Calculated properties

GGA-PBEsol predicts that a Sr atom occupying a Ga lattice site (Sr(Ga)) in indium gallium zinc oxide (ZnInGaO4) in R3m (ordered model, charge -1) (remark: its small supercell probably lowers the symmetry) has a d(Sr–O) for the 3 closest O atoms of 2.24 Å, a Sr–O stretching force constant for the 3 nearest O neighbors of 8.6 eV/Å², a d(Sr–O) for the 4th nearest O atom of 2.29 Å, a Sr–O stretching force constant for the 4th nearest O atom of 6.2 eV/Å², a d(Sr–O) for the 5th nearest O atom of 2.36 Å and a Sr–O stretching force constant for the 5th nearest O atom of 4.6 eV/Å².